| compound | space group | case | functional | remark | E_f [eV] |
|---|---|---|---|---|---|
| tetragonal La12Y3In | #123 | neutral lanthanum vacancy (V(La)) (site 4 of 5), 32-atom cell, from the pure elements | mBEEF | doubtful: it includes the strain energy of another functional's geometry | 1.76 |
| Pt2Pd5Al | Pbam | neutral Al vacancy, 32-atom cell, from the pure elements | SCAN+rVV10 | doubtful: it includes the strain energy of another functional's geometry | 4.35 |
| HgSnAs2 | I-42d | neutral Hg-on-As antisite, 32-atom cell, from the pure elements | r2SCAN+rVV10 | doubtful: it includes the strain energy of another functional's geometry | 0.99 |
| CoP2O7 | C2 | neutral Co-on-P antisite, 30-atom cell, from the pure elements | r2SCAN+rVV10 | - | 6.30 |